## sodium calcium cerium telluride Na2CaCeTe4 (P2/m, No. 10)
r2SCAN+rVV10 shifted to the HSE06 gap results
refractive index at 589 nm (at 30° from c): 3.28
refractive index at 589 nm (along b): 3.80
refractive index at 589 nm (at 11° from a): 3.88

## (HNO3)(XeF2) (Pnma, No. 62)
r2SCAN+rVV10 shifted to the HSE06 gap results
refractive index at 589 nm (along a): 1.82
refractive index at 589 nm (along b): 1.44
refractive index at 589 nm (along c): 1.80